Simulation summary

compound  symmetry  theory  calculated band gap [eV]
rocksalt barium telluride  Fm-3m  PBEsol  1.42